First-principles data

[r2SCAN+rVV10 with HSE06 band edges] triclinic C₂₀H₄₄Li₂N₄ (P1̄), oxygen substituting for nitrogen (O(N)), Wyckoff site 2i, x = 0.11, y = 0.59, z = 0.21: charge-state transition level (+1/0) referenced to the VBM = 1.37 eV, charge-state transition level (+1/0) under the CBM = 2.97 eV, charge-state transition level (0/-1) referenced to the VBM = 2.76 eV, charge-state transition level (0/-1) under the CBM = 1.57 eV
[DD-RSH-CAM] tetragonal CaCuN (P4₂/mmc), cobalt substituting for copper (Co(Cu)) (remark: further charges may be stable): charge-state transition level (+1/0) referenced to the VBM = 1.26 eV, charge-state transition level (+1/0) under the CBM = 0.63 eV